P4S10 (phosphorus pentasulfide) (P63mc) | r²SCAN+rVV10 | density 1.90 g/cm³ | cohesive energy 3.40 eV/atom [experiment: P4S10 (P-1): density = 2.03 g/cm³ (298 K)]
BaSr5As3 (P-1) | r2SCAN meta-GGA | density 4.09 g/cm³ | energy above competing phases 12 meV/atom | cohesive energy 3.31 eV/atom
BeAl2SiN4 (Pmn21) | r2SCAN meta-GGA | density 3.25 g/cm³ | energy above competing phases 25 meV/atom | cohesive energy 5.84 eV/atom
BaSn2O5 (C2/m) | r2SCAN meta-GGA | density 6.67 g/cm³ | energy above competing phases 100 meV/atom | cohesive energy 4.99 eV/atom
Bi2PoTe2 (R-3m) | r²SCAN+D4 | density 8.10 g/cm³ | energy above competing phases 22 meV/atom
MnTiIrO6 (P42nm) | r²SCAN+U | density 7.08 g/cm³ | energy above competing phases 39 meV/atom
Li5VP3 (Imm2) | r2SCAN meta-GGA | density 2.03 g/cm³ | energy above competing phases 40 meV/atom | cohesive energy 3.29 eV/atom
Bi2IrTe5 (P-3) | r²SCAN+rVV10 | density 7.78 g/cm³ | energy above competing phases 83 meV/atom | cohesive energy 3.36 eV/atom | states at Fermi level 0.38 per eV per atom
TeO (P21) | r²SCAN+rVV10 | density 5.97 g/cm³ | energy above competing phases 43 meV/atom | cohesive energy 3.47 eV/atom [experiment: TeO (amorphous): density = 5.68 g/cm³]
Ba3CaGeN4 (P-62c) | r2SCAN meta-GGA | density 4.51 g/cm³ | energy above competing phases 287 meV/atom | cohesive energy 3.96 eV/atom
NiCoMoS4 (P1) | r²SCAN+rVV10 | density 5.10 g/cm³ | energy above competing phases 99 meV/atom | cohesive energy 4.65 eV/atom | states at Fermi level 0.21 per eV per atom
MgNb2RuSe6 (P2/m) | r²SCAN+rVV10 | density 6.56 g/cm³ | energy above competing phases 90 meV/atom | cohesive energy 4.74 eV/atom | states at Fermi level 0.20 per eV per atom